First-principles data

We ran optB88-vdW on manganese(II) hexafluorotitanate [Fm-3m, No. 225] (remark: doubtful) and found that its CBM effective mass is 2.54 m_e.
When Pb2Zn2SSe3 [R3m, No. 160] is calculated with r²SCAN, the CBM effective mass is 0.74 m_e.